{"compound": "Pd3Cu2Au6", "space_group": "P-1", "method": "r2SCAN", "zz component of the Cu electric-field-gradient tensor in its principal axis system [×10²¹ V/m²]": -0.86, "ηQ(Cu)": 0.05, "absolute value of eQV_zz/h at the copper nucleus [MHz]": 4.58, "highest-frequency Cu NQR line [MHz]": 2.29}
{"compound": "MgNiRuGa", "space_group": "Pmmm, No. 47", "method": "r2SCAN", "volume per atom [Å³ per atom]": 13.3}